| compound | symmetry | case | theory | substitution energy [eV] |
|---|---|---|---|---|
| alpha-TeO2 | P4_12_12 | Br(O), 1 of 16 replaced | MACE-MPA-0 (machine-learned potential) | 2.1 |
| ordered PbSe0.4Te0.6 | Fmmm | In(Pb) (next to 5 Se and 1 Te), 1 of 15 replaced | DFT-PBEsol | 0.5 |
| chalcopyrite CdSiAs2 | - | Se(Si), 1 of 10 replaced | DFT (LDA) | 1.9 |
| Ba3Zn4Ga2 | C2/m | Cd substituting for Zn (next to 2 Ga and 1 Zn), 1 in 12 | PET-MAD-S 1.6 (machine-learned potential) | -0.1 |